1. Ba2IrGa3 (#194): DFT-r2SCAN elastic constant C11 57.5 GPa, elastic constant C12 25.9 GPa, elastic constant C13 40.4 GPa, elastic constant C33 152 GPa, elastic constant C44 38.9 GPa